Simulation summary

formula & symmetry & system & functional & remark & result \\
\hline
Au$_{6}$Ag$_{5}$In & - & slab cut parallel to the (001) plane, film thickness ca. 12 Å, Miller indices {110} in the underlying tetragonal lattice, Hg substitution at the outermost Au positions & WC & doubtful & electron work function 3.9 eV \\
ScIn2AlGaN5 & Cm & - & PET-MAD-S 1.6+D3(BJ) (machine-learned potential) & - & average volume per atom 13 Å^3/atom \\
Sr$_{4}$Ni$_{2}$AgAuAl$_{8}$ & Cm & - & r²SCAN & - & heat of formation -0.4 eV atom⁻¹ \\
Hf$_{4}$C$_{2}$AsTe(11$\bar{2}$0) slab & P$\bar{6}$m2 & 3.4 Å thick film & PBEsol & - & electron work function 4.2 eV \\
BaCdTiSe$_{4}$ & P2$_{1}$/m & - & PBEsol & - & average distance d$_{avg}$ from Cd to the 6 nearest atoms 2.853 Å \\
Pt$_{4}$CoCuAl$_{6}$ & I4/mmm & - & AM05 & doubtful: it includes the strain energy of another functional's geometry & heat of formation -0.7 eV atom⁻¹ \\
ordered HfSe$_{1.5}$Te$_{0.5}$ & P2/m & neutral V$_{\mathrm{Se}}$ defect (site 3 of 3), 24-atom host supercell & HSE06+D3(BJ) & doubtful: the moment doesn't fit the electron count, so bands are partly filled on this k-mesh & calculated energy of the lowest unoccupied state relative to the highest occupied state 0.000 eV; total magnetic moment per cell 1.25 μB; largest on-site spin moment 0.146 μB \\
Au$_{4}$Zn(10$\bar{1}$1) slab & R$\bar{3}$m & 5.0 Å thick film & PBEsol & - & DOS within ~0.2 eV of E$_{F}$ 0.315 states/eV per atom \\